DFT results

| Crystal | Space group | System | Theory | DOS within ~0.4 eV of E_F [states/eV per atom] |
|---|---|---|---|---|
| Sc5As2Se2 | Cmce | Lu substituting for Sc (next to 4 As and 2 Se), 1 in 20 | r2SCAN+SOC | 0.751 |